Calculated properties

When CdInBr2F (P21/m) is calculated with r2SCAN+rVV10, the average Bader volume per Cd atom is 16.4 Å^3, the average Bader volume per In atom is 32.6 Å^3, the average Bader volume per Br atom is 35.4 Å^3 and the average Bader volume per F atom is 14.2 Å^3. When BiAuS2 (P1) is calculated with r2SCAN+rVV10, the S 3p-band center vs. VBM (occupied states) is -3.02 eV. We ran r2SCAN on tetragonal ScFePH (No. 129) and found that its ε$_1$ at 633 nm is 1.7 and its ε$_2$ at 633 nm is 18. We ran r2SCAN on tetragonal VFe$_6$Co (No. 123) and found that its net spin moment is 1.88 μ_B/atom. We ran r2SCAN+rVV10 on C12H9ClN4O3 (Cc) and found that its Bader partial charge averaged over C sites is 0.30 e, its Bader partial charge averaged over H sites is 0.19 e, its Bader partial charge averaged over O sites is -0.77 e, its Bader partial charge averaged over N sites is -0.69 e and its Bader partial charge averaged over Cl sites is -0.22 e. When tetragonal Ni$_3$Pt (No. 139) is calculated with r2SCAN, the bulk resistivity times mean free path along the axis where the product is largest is 6.96 ×10⁻¹⁶ Ω m² and the spin polarization of the current is 28 %. When monoclinic Na$_2$W$_4$O$_{13}$ (No. 12) is calculated with r2SCAN, the electron effective mass m$_n$* (density of states) is 2.2 m₀, the conduction-band effective DOS at 300 K is 8.1e+19 cm⁻³, the splitting between the lowest and second-lowest conduction bands is 0.83 eV, the m$_h$ is 3.6 m₀, the valence-band density-of-states effective mass is 8.0 m₀ and the 300 K effective density of valence-band states N$_V$ is 5.7e+20 cm⁻³. When tetragonal MoPd$_4$ (No. 87) is calculated with r2SCAN, the magnitude of the Pd quadrupole coupling constant is 73.6 MHz and the highest pure quadrupole resonance frequency of palladium is 21.7 MHz. When Na2MnUN4 (P2/m) is calculated with HSE06, the theoretical minimum direct band gap is 1.55 eV. We ran r2SCAN+U+rVV10 on monoclinic CoBr$_2$·4H$_2$O (No. 14) and found that its single-crystal elastic constant C44 is 9.5 GPa, its single-crystal elastic constant C55 is 15.4 GPa, its single-crystal elastic constant C66 is 5.4 GPa, its single-crystal elastic constant C15 is 0.9 GPa, its single-crystal elastic constant C25 is 1.1 GPa and its single-crystal elastic constant C35 is 5.0 GPa. When V3Ni4P4 (Pm) is calculated with r2SCAN, the single-crystal elastic constant C44 is 113 GPa, the single-crystal elastic constant C55 is 95.9 GPa, the single-crystal elastic constant C66 is 116 GPa, the single-crystal elastic constant C15 is 2.1 GPa, the single-crystal elastic constant C25 is -2.2 GPa and the single-crystal elastic constant C35 is 10.2 GPa. When cubic Fr$_2$NaPuAt$_6$ (No. 225) is calculated with r2SCAN+rVV10, the minimum sodium–astatine bond distance d$_{min}$ is 3.14 angstrom, the minimum plutonium–astatine bond distance d$_{min}$ is 3.15 angstrom and the minimum francium–astatine bond distance d$_{min}$ is 4.45 angstrom. When rhombohedral Fe$_3$Al$_{13}$ (No. 161) is calculated with r2SCAN, the 3d orbital population per Fe atom (occupied states) is 7.2, the mean energy of the filled iron 3d states measured from the Fermi level is -1.96 eV, the 3p orbital population per Al atom (occupied states) is 2.1 and the mean energy of the filled aluminum 3p states measured from the Fermi level is -4.55 eV. When tetragonal Nb$_3$Ru$_4$Zn (No. 123) is calculated with r2SCAN, the reflectivity for light of wavelength 450 nm is 58 %, the reflectivity for light of wavelength 550 nm is 61 %, the reflectivity for light of wavelength 633 nm is 57 % and the reflectivity for light of wavelength 650 nm is 57 %. We ran r2SCAN+U on triclinic SrVO$_3$ (No. 2) and found that its minimum vanadium–oxygen bond distance d$_{min}$ is 1.71 angstrom and its minimum strontium–oxygen bond distance d$_{min}$ is 2.50 angstrom. When orthorhombic TiTa$_5$Mo$_6$ (No. 71) is calculated with r2SCAN, the theoretical band gap is 0.00 eV.